Calculated properties

crystal	symmetry	method	remark	result
Na2LiCo3O6	#12	DFT (PBE)	doubtful	harmonic average of the effective mass of holes over crystal directions 4.567 m₀
In2GaSb3	#119	DFT (PBEsol)	-	volume per atom 32.6 Å³/atom
TaSiC2	#160	DFT (PBE)	-	density of states N(E) averaged over approximately EF ± 0.2 eV 0.382 states/eV per atom; mean Fermi speed 3.727 10⁵ m/s; free-carrier plasma energy averaged over all directions 3.808 eV; Drude ħω_p (ab-plane component) 3.775 eV; free-carrier plasma energy in the c direction 3.873 eV; ρ0λ averaged over transport directions 15.21 10⁻¹⁶ Ω m²
SrFI	#129	PET-OMAD-S (machine-learned potential)	-	lowest q = 0 optical phonon frequency ν_opt (minus sign if imaginary) 54.53 cm⁻¹